Computed values

| Formula | Symmetry | Case | Theory | Remark | Result |
|---|---|---|---|---|---|
| aqueous-phase scission of the titanium–oxygen bond in Ti(OH)₂F-OTi(OH)₃ (a molecular model for TiO₂) by the HF₂⁻ ion | - | 3 further explicit waters, etchant at 1 mol/L, a path on which the metal first binds the new group | ωB97M-V/SMD//B3LYP-D4 | this method missed its lab check; includes the metal's uptake of water; the metal may hold too few waters; forms with a further bridge, which can be much lower, were left out | Gibbs free energy change from the separated reactants to the product complex at 25 °C -46.4 kJ/mol |
| near-interface oxygen vacancy in a-SiO₂/a-InGaZnO₄ | - | 5.9 Å into the amorphous SiO2 from interface 2, total charge 0, reaction: Si-Si + HF → Si-F + H-Si | HSE06 | one path at one site in one model; not checked against measurements | ΔETS vs. neutral site + HF(g) 1.58 eV; energy of the reaction-path end point relative to the neutral site and HF at infinite separation -0.43 eV |
| thermal ALD of Rh on Rh(211) from Rh(C2H4)2Cp, then CH3OH | - | doses: 10 Pa for 2 s then 100 Pa for 10 s, with 5 s purges | a mean-field microkinetic model on optB88-vdW//rev-vdW-DF2 (worse than guessing on published processes) | this model missed its lab check; every site acts as a step edge in the model; the precursor already loosens a ligand as it lands; the model has no sink for the precursor's carbon, so any that stays limits growth; no growth of Rh, with solid C favoured; that may be false, as this functional puts deposition too far uphill | net Rh deposition per ALD cycle at 100 °C 0.00 atoms/nm²; net Rh deposition per ALD cycle at 200 °C 0.00 atoms/nm²; net Rh deposition per ALD cycle at 300 °C 0.00 atoms/nm²; net Rh deposition per ALD cycle at 400 °C 0.014 atoms/nm² |
| Mg/Ti co-substituted GaN in the layered hexagonal phase, kept flat, with cation-site fractions of 16.7% and 16.7%, respectively | - | stress-free, one quasi-random Ga32Mg8Ti8N48 cell | r2SCAN+rVV10 | - | Ga effective coordination number 4.0; mean bond length at Ga sites 1.978 Å; Mg effective coordination number 4.6; mean bond length at Mg sites 2.097 Å; Ti effective coordination number 4.2; mean bond length at Ti sites 1.973 Å |
| amorphous SiO₂ film surface with an areal OH density of 4.1/nm² | - | reaction [C2F3O2]* + Mo(CO)6 → [C2F3O2]Mo(CO)5* + CO at a full inhibitor layer of CF3COOH (bound by CF3COOH + OH* → C2O2F3* + H2O; 3.4 per nm²), 1.45 nm² cell | HSE06-D3(BJ)//r2SCAN+rVV10 | not checked against measurements; one patch of a glass that a learned potential made; the slab has a lower form | adsorbed-product state energy with respect to the isolated reactants 0.58 eV; energy of the separated products relative to the separated reactants 0.68 eV |
| one Cr atom on free-standing monolayer 1H-MoTe2 with O in place of one Te of the upper face | - | where it lands from above, in a periodic sheet of 63 atoms | HSE06+rVV10 on r2SCAN+rVV10 geometries | - | highest occupied level relative to vacuum on the atom side -4.54 eV; ε_LUMO relative to E_vac on the atom's side -3.67 eV |
| Mo(110)-(2×1) with 0.5 ML of O in threefold hollow sites | - | C atom (bonded to H, O and 2 C) of intact adsorbed iPrOH, coverage 0.89 per nm² | r2SCAN ΔSCF on r2SCAN+rVV10 geometries | - | binding energy of the C 1s photoemission line (zero at the Fermi level, calibrated using one measured line) 286.84 eV |
| SiCl3 adsorbed on hydroxylated α-Al2O3(0001), with 15.3 bridging OH per nm² | - | coverage 0.73 per nm², intact | r2SCAN+rVV10 | not checked against measurements; a bond of the surface opens | adsorption energy E_ads (negative = exothermic) -0.99 eV |
| In₂O₃ (Ia-3) at a substitutional H doping level of 1.9×10²¹/cm³ (4.17% of O positions) | - | periodic array of neutral dopants, at the undoped r2SCAN lattice, no spin-orbit coupling | HSE06 on r2SCAN geometries | this method missed its lab check | calculated bandgap shift of the undoped host with the same number of added electrons and a uniform compensating background -0.203 eV; increase in the absorption threshold energy on adding the same number of electrons to the undoped host in jellium 1.597 eV; optical effective mass for the same electron doping modelled by a uniform neutralising background instead of dopants 0.428 mₑ; unscreened free-carrier plasma energy of the undoped crystal with as many electrons and a uniform neutralising background 2.48 eV |
| Si(001)-2×1 with all other surface sites capped by H | - | band of the Ge-O stretch of OH bonded to Ge (one mode per cell) at the reacting site after the step H2O(g) → OH* + H* (at the two atoms of one dimer (bare Ge and bare Ge)), 2.4 nm² cell | r2SCAN+rVV10 | the product may have lower forms | harm. freq. 643 cm^-1; vibrational wavenumber in the harmonic approximation with hydrogen exchanged for deuterium 630 cm^-1 |
| amorphous Si₃N₄ film surface with NH₂ and NH site densities of 4.3 and 4.3 nm⁻², respectively | - | reaction N-H* + HfCl4 → N-HfCl3* + HCl at a full inhibitor layer of CF3COOH (bound by CF3COOH + NH2* → C2O2F3* + NH3; 3.4 per nm²), 1.16 nm² cell | optB88-vdW//r2SCAN+rVV10 | not checked against measurements; its edge-sharing tetrahedra may be unusually reactive; one patch of a glass that a learned potential made; the slab has a lower form | adsorbed-product state energy with respect to the isolated reactants 0.22 eV; energy of the separated products relative to the separated reactants 0.12 eV |
| freestanding AlN thin film with (100) surfaces and 12 cation layers derived from the Fm-3m rocksalt structure | - | bare | r2SCAN+rVV10 | not checked against measurements | surface stress f along the 2.85 Å cell axis (f > 0 for tension) 6.26 N/m; τ⊥ (surface stress normal to the 2.85 Å cell edge, tension positive) 6.26 N/m; abs. shear surface stress (along the 2.85 Å cell axis) 0.00 N/m |
| single gas-phase pair of neutral K and Mn atoms | - | lowest electronic state found, spin-unrestricted | scalar-relativistic r2SCAN | spin-contaminated, so the true ground state's may differ | twice the total spin projection (2S_z) at 1.2 Å 0.00; twice the total spin projection (2S_z) at 1.3 Å 0.00; twice the total spin projection (2S_z) at 1.4 Å 0.00; twice the total spin projection (2S_z) at 2 Å 4; twice the total spin projection (2S_z) at 2.2 Å 4; twice the total spin projection (2S_z) at 2.4 Å 4 |
| single-layer MoS₂ with 1.4 adsorbed F atoms per nm² | - | 1.40 nm² cell | r2SCAN+rVV10 | - | mean Bader charge before modification of surface S bonded to 2 F of the added atoms -0.66 e; q_S from Bader analysis, averaged over surface S with 2 bonded added F, after modification 0.47 e; mean d(S–Mo) of intact back bonds, pre-modification, surface S receiving 2 added F 2.403 Å; mean d(S–Mo) of intact back bonds, post-modification, surface S with 2 added F 2.423 Å |
| SrAg₂Ge₂ | I4/mmm | r2SCAN structure | r²SCAN | - | ballistic conductance per unit area across the (001) plane 0.550 ×10¹⁵ S/m²; ballistic conductance per unit area across the (100) plane 0.425 ×10¹⁵ S/m²; ballistic conductance per unit area across the (110) plane 0.430 ×10¹⁵ S/m²; ballistic conductance per unit area across the (101) plane 0.448 ×10¹⁵ S/m²; ballistic conductance per unit area across the (111) plane 0.437 ×10¹⁵ S/m² |
| YAl₃N₄ | Cm | cobalt at an interstitial site (Coᵢ), an ordered alloy | HSE06 | a lower state may be missing; less sure for a partly filled d or f shell; the host's gap may be too narrow; this method missed its lab check | E(3+/2+) - E_VBM 0.77 eV; E_CBM - E(3+/2+) 2.97 eV; E(2+/+) - E_VBM 1.18 eV; E_CBM - E(2+/+) 2.56 eV; E(+/0) - E_VBM 2.79 eV; E_CBM - E(+/0) 0.95 eV |
| amorphous mixed oxide of indium, gallium and zinc in the atomic proportions 1:3:2 | - | Ga atom (bonded to 4 O; 3.75 Å from the defect) at an O vacancy holding one H (charge +1; as H on metal; the missing O was bonded to 2 In, 1 Ga and 1 Zn; nearest metals Ga at 1.7 Å, In at 2.1 Å, In at 2.6 Å, Zn at 2.6 Å and Ga at 3.7 Å) | r²SCAN | such values missed their lab check; a learned potential made the glass | ⁷¹Ga quadrupolar coupling constant C_Q -16.8 MHz; asymmetry parameter η of the electric field gradient tensor 0.54 |
| cleavage of nitrogen from surface-bound CH₃N, with CH₃ and N both staying adsorbed, on Al₃Ta(110) terminated by aluminum | - | - | optB88-vdW//rev-vdW-DF2 | the same calculation in rev-vdW-DF2 missed its lab check | activation energy from the adsorbed reactant 2.03 eV |
| slab model of the tetragonal HfO₂ (100) surface (P42/nmc, free-standing, 8 cation layers) | - | indexed on a 3.6 × 3.6 × 5.2 Å cell, with 4 H2O taken up on each face per 37 Å² cell | r2SCAN+rVV10 | not checked against measurements; it may have no barrier to the lower form; some molecules are loosely bound and turn easily; sensitive to the arrangement of H; only metastable | mean Bader charge of H2O bound to no cations (at the face with the higher vacuum level) 0.00 e |
| c-BN | - | oxygen–hydrogen complex (O_{N}–Hᵢ), in its lowest form at each charge | r²SCAN | not checked against measurements | relaxation volume ΔV_rel of the 0 charge state 4.7 Å3; strain derivative of the formation energy in charge state 0 under tensile biaxial strain in the (001) plane -181 meV/%; dE_f/dε for uniaxial stress ∥ [110] (ε > 0 in tension, q = 0, min. over orientations) -125 meV/%; strain sensitivity of the defect formation energy under [110] uniaxial tensile stress, signed maximum over orientations (q = 0) -57 meV/% |
| Al_In-H complex near the a-Al₂O₃/a-In₃GaZn₂O₈ interface | - | 6.6 Å into the amorphous In3GaZn2O8 from interface 1 | r²SCAN | one site in one model; not checked against measurements | H dissociation energy to interstitial H 5.3 Å into a-In₃GaZn₂O₈, EF at the VBM of a-In₃GaZn₂O₈ -0.25 eV; H dissociation energy to interstitial H 5.3 Å into a-In₃GaZn₂O₈, EF at mid-gap of a-In₃GaZn₂O₈ -0.25 eV; binding energy versus interstitial H 5.3 Å into amorphous In₃GaZn₂O₈, positive if bound, n-type limit with EF at the a-In₃GaZn₂O₈ CBM -0.25 eV |
| gaseous AlMe3(NH3) | - | name: amminetrimethylaluminium | ωB97M-V//ωB97X-D3(BJ) | not checked against measurements | vertical ionization energy 8.97 eV; adiabatic ionisation potential (AIP) 8.00 eV |
| zinc-blende InAs | F4̄3m | tantalum at an interstitial site (Taᵢ) | DD-RSH-CAM | - | shortest Ta–As separation, defect charge +4 2.52 Å; shortest Ta–As separation, defect charge +3 2.49 Å |
| gas-phase dissociation ZrCp2Cl → ZrCpCl + Cp | - | - | PBE0-D3(BJ)//ωB97X-D3(BJ) | not checked against measurements | bond dissociation energy at 0 K 4.41 eV |
| adlayer of tmeda on Si-terminated NiSi2(111) | - | 1.54 nm² cell, tmeda: tetramethylethylenediamine | rev-vdW-DF2 | lies above a mixture of thinner and denser layers in rev-vdW-DF2 | work function Φ at 2.0 nm⁻² 2.93 eV; average QTAIM (Bader) charge per adsorbate at 2.0 nm⁻² -0.05 e |
| amorphous InGaZnO4 of low density (4.75 g/cm³) | - | Ga atom (neighbours O at 1.81, 1.81 and 1.85 Å; H at 1.65 Å; nearest metal In at 2.95 Å; 1.65 Å from the defect) at an O vacancy holding one H (charge -1; as H on metal; the missing O was bonded to 2 In and 1 Ga; nearest metals Ga at 1.9 Å, In at 2.0 Å, In at 3.1 Å, Zn at 3.1 Å and In at 3.8 Å) | HSE06 on r2SCAN geometries | such values missed their lab check; a learned potential made the glass; it may ionize in a larger cell; metals trap two of the electrons, and in HSE06 such forms are almost never as stable as charge +1 | ⁷¹Ga quadrupolar coupling constant C_Q 13.8 MHz; asymmetry parameter η of the electric field gradient tensor 0.21 |
| Hf₀.₅Zr₀.₅O₂:Sm (Pca2₁, 18.8% cation-site substitution, 4.69% of O sites vacant for charge balance) | - | stress-free, one quasi-random Hf13Zr13Sm6O61 cell, single domain, axis 1 the long one and 3 along the polarization as counted from fluorite | PBEsol | not checked against measurements; the polar phase is strongly distorted; a more distorted form of the stress-free polar phase is lower | elastic stiffness constant C11 304 GPa; elastic stiffness constant C22 352 GPa; elastic stiffness constant C33 341 GPa; elastic stiffness constant C23 130 GPa; elastic stiffness constant C13 109 GPa; elastic stiffness constant C12 131 GPa |
| amorphous form of Ga₂O₃ | - | Ga atom (bonded to 4 O; 3.76 Å from the defect) at an O vacancy holding one H (charge +1; as H on metal; the missing O was bonded to 4 Ga; nearest metals Ga at 1.8 Å, Ga at 2.1 Å, Ga at 2.2 Å, Ga at 2.3 Å and Ga at 3.4 Å) | r²SCAN | such values missed their lab check; a learned potential made the glass | ⁷¹Ga quadrupolar coupling constant C_Q 23.4 MHz; asymmetry parameter η of the electric field gradient tensor 0.33 |
| otherwise hydrogen-terminated 4H-SiC(0001̄) surface with steps one bilayer high | - | reaction CH3* + H* → CH2* + H2(g) (elimination from an adsorbed fragment; the group's H leaves with the other site's H, and its C atom bonds to that site) at two neighbouring atoms of a step's edge (Si-CH3 and Si-H), 2.62 nm² cell | r2SCAN+rVV10 | - | C-Si bond length of the newly formed bond in the product 2.00 Å |
| WCl₆ on unpassivated RuAl(110) | - | coverage 1.00 per nm², intact | vdW-DF2 | at best metastable, as a reacted form is lower in r2SCAN+rVV10 | shortest Cl(adsorbate)-Ru(surface) bond length 2.55 Å |
| Zn-doped tetragonal (P42/nmc) HfO₂ with Zn on 9.38% of cation sites and compensating vacancies on 4.69% of O sites | - | stress-free, one quasi-random Hf29Zn3O61 cell | r2SCAN+rVV10 | this method missed its lab check; the tetragonal cell is distorted, and is tetragonal only on average | mean strain-clamped static permittivity, electronic plus ionic 23.8; smallest principal component of the clamped static dielectric tensor 21.2; median principal value of the static relative permittivity tensor, constant strain 24.1; highest principal static k value at fixed strain 26.1 |
| a free-standing (001) film of 6 cation layers cut from tetragonal (P42/nmc) ZrO2 | - | indexed on a 3.6 × 3.6 × 5.2 Å cell, with 1 HF taken up on each face per 26 Å² cell | LDA on r2SCAN+rVV10 geometries | not checked against measurements; the film left that phase as it relaxed, and what it became depends on the search | surface excess energy per unit area relative to the parent crystal and gaseous HF at 0 K, averaged over both sides 0.005 J/m^2; relative energy (references: bulk monoclinic P21/c and free HF, 0 K) 56.1 meV per cation; average adsorption energy E_ads per HF molecule, referenced to the clean slab (negative if favourable) -2.676 eV |